First-principles data

At the MGGAC level, NbMg2O3 [Immm, No. 71] (in the unit cell of Mg2VO3) shows a calculated band gap of 0.00 eV. According to PBEsol, BiIrTi [F-43m, No. 216] (remark: doubtful) has an orientationally averaged electronic relative permittivity ε_r,∞ of 22.02 and a long-wavelength refractive index n_∞ averaged over polarisation directions of 4.692. At the PBEsol level, ZrTi2C3 [Immm, No. 71] shows a resistivity ρ at 300 K of 17.5 micro-ohm cm. At the rMS-RPBEl level, PbMgSeS [P1, No. 1] shows a heat of formation of -0.84 eV per atom. At the PBEsol level, SrCa2Ga [P4mm] shows a DOS near E_F (about ±0.2 eV) of 0.841 states/eV per atom, an average Fermi velocity of 3.357 10⁵ m/s, a modulus of rigidity (Hill average) of 14.45 GPa, a Hill Young's modulus E_H of 35.89 GPa, an elastic stiffness c11 of 45.09 GPa and an elastic stiffness c12 of 10.29 GPa. At the GFN1-xTB (tight binding) level, Ga6InP7 [R3m, No. 160] (biaxial ε_∥ = -1%, (0001) plane) shows a strain-induced change in total energy of 2.164 meV per atom and a mean biaxial stress (tension positive) of -1.533 GPa. At the EAM (force field) level, TiPd2 [I4/mmm] (remark: doubtful: it relaxed to a cell whose proportions differ from the given one's by over 8%) shows a volume of 16.3 Å³/atom. At the rVV10 level, SnWS3Se [P3m1] shows a volume of 21.9 Å³/atom. At the HSE12s level, Al3Cu2La [P6/mmm, No. 191] shows a DOS near E_F (about ±0.2 eV) of 0.266 states/eV per atom, a modulus of rigidity (Hill average) of 59.61 GPa, a Hill Young's modulus E_H of 146.2 GPa, an elastic stiffness c11 of 154.9 GPa, an elastic stiffness c12 of 54.18 GPa and an elastic stiffness c13 of 54.86 GPa. According to HSE06, ScMgNO [P4/mmm, No. 123] (under uniaxial strain of +1.2% in the [001] direction) has a calculated band gap of 1.97 eV. At the PET-MAD-S 1.6 (machine-learned potential) level, Si2CN4 [Aea2] (-1.2% uniaxial strain along [100]) (remark: without LO-TO splitting) shows a highest-frequency Γ mode without LO–TO splitting of 2268 cm-1. At the HSE06 level, AuPdSc2 [P4/mmm, No. 123] shows a DOS near E_F (about ±0.2 eV) of 0.513 states/eV per atom, an average Fermi velocity of 7.100 10⁵ m/s, a modulus of rigidity (Hill average) of 42.64 GPa, a Hill Young's modulus E_H of 113.9 GPa, an elastic stiffness c11 of 172.8 GPa and an elastic stiffness c12 of 82.76 GPa.